DFT results

formula  space group  case  method  largest spin moment on one atom [μB]
FeNiO2F2  Pc  -  PBE+U  4.120
MgTi2O4 (magnesium titanium oxide)  Fd-3m  biaxially strained by -1% in the (001) plane  HSEsol  0.874
Nb2V2MnC3 (niobium vanadium manganese carbide)  P63/mmc  -  PBE  3.470
Sr4CuNiO6  Cmcm  -  PBE+U  1.350